First-principles data

ZrTaSi (Ima2, orthorhombic) by PBEsol -> energy of formation -0.69 eV/atom
In$_3$GaO$_6$ (R$\bar{3}$, rhombohedral), ordered R$\bar{3}$ structure with 12% unlike-atom pairs by PBE+D3(BJ) (remark: doubtful: it includes the strain energy of another functional's geometry) -> energy of formation -1.60 eV/atom
ScBiFe2O6 (R3) by PBEsol -> energy of formation -1.85 eV/atom
FeSi (Fm$\bar{3}$m, cubic) by MACE-MPA-0 (machine-learned potential) (remark: not the ground state) -> energy of formation 0.21 eV/atom; vs observed: FeSi (cubic, P213): formation enthalpy -80.4 kJ/mol
TaW (R-3m) by MACE-MPA-0 (machine-learned potential) -> energy of formation -0.08 eV/atom
Al$_3$GaS$_6$ (R3, rhombohedral) by MACE-MPA-0 (machine-learned potential) -> energy of formation -0.87 eV/atom
RbCuMgF$_4$ (P4/mmm, tetragonal) by PBEsol -> energy of formation -2.37 eV/atom
NbMo$_3$Se$_2$Te$_6$ (Imm2, orthorhombic) by PET-MAD-S 1.6 (machine-learned potential) (remark: doubtful: it includes the strain energy of another functional's geometry) -> energy of formation -0.45 eV/atom
NaLiTa2O6 (Cmmm) by PBEsol -> energy of formation -2.71 eV/atom
AgCuNiAl (F$\bar{4}$3m, cubic) by PBE -> energy of formation -0.13 eV/atom
Li$_2$SbNbO$_6$ (R3, rhombohedral) by PBE -> energy of formation -2.08 eV/atom
CuBr (P6$_3$/mmc, hexagonal) by PBEsol -> energy of formation -0.29 eV/atom; vs observed: CuBr (F-43m): formation enthalpy -25 kcal/mol, or -0.542 eV/atom (298 K)
Li$_3$SbS$_4$ (I$\bar{4}$3m, cubic) by r²SCAN -> energy of formation -0.86 eV/atom
Li3Nb2Ir3B (R3m) by LDA (remark: doubtful: it includes the strain energy of another functional's geometry) -> energy of formation -0.17 eV/atom
Pt$_2$GeSi (P2$_1$/m, monoclinic) by PBE -> energy of formation -0.55 eV/atom
TiMoTe4 (C2/m) by rev-vdW-DF2 -> energy of formation -0.38 eV/atom
Ru$_2$GeSi (Pmc2$_1$, orthorhombic) by WC (remark: doubtful: it includes the strain energy of another functional's geometry) -> energy of formation -0.37 eV/atom
CuGaCl$_4$ (P2/m, monoclinic) by r²SCAN (remark: doubtful: it includes the strain energy of another functional's geometry) -> energy of formation -1.00 eV/atom
CaAlSiH (P3m1) by rVV10 -> energy of formation -0.42 eV/atom
CdMnS$_2$ (R3m, rhombohedral) by LDA (remark: not the ground state; doubtful: it includes the strain energy of another functional's geometry) -> energy of formation -0.42 eV/atom
BaPdZnAs2 (C2/m) by PW91 (remark: doubtful: it includes the strain energy of another functional's geometry) -> energy of formation -0.67 eV/atom
Pt3NiGe2Si2 (Pm) by PBE -> energy of formation -0.50 eV/atom
Li$_4$CTe$_6$O (P$\bar{6}$2m, hexagonal) by PBE -> energy of formation -0.25 eV/atom
In2GaAlO6 (P-6m2) by WC (remark: doubtful: it includes the strain energy of another functional's geometry) -> energy of formation -2.04 eV/atom
TiVO4 (I-4m2), started as Imm2 by PBEsol -> energy of formation -2.74 eV/atom
CdPtH6 (R-3) by PBE -> energy of formation 0.01 eV/atom
CoNiSi (P3m1) by rSCAN (remark: doubtful: it includes the strain energy of another functional's geometry) -> energy of formation -0.36 eV/atom
NbReS$_4$ (P$\bar{6}$m2, hexagonal) by r²SCAN+D3(BJ) -> energy of formation -0.88 eV/atom
Ba$_6$GeSnO$_2$ (P4/mmm, tetragonal) by SevenNet-0 (machine-learned potential) -> energy of formation -1.40 eV/atom
Mo2ReS5Se, sheet by PET-OMat-S (machine-learned potential) -> energy of formation -0.70 eV/atom
NaCl-type GaN by PBE (remark: doubtful: it includes the strain energy of another functional's geometry) -> energy of formation 0.03 eV/atom; vs observed: GaN (P63mc): formation enthalpy -37.7 kcal/mol, or -0.817 eV/atom (N2 equilibrium pressure)
Cd$_4$Se$_3$Te (P3m1, trigonal) by r²SCAN -> energy of formation -0.69 eV/atom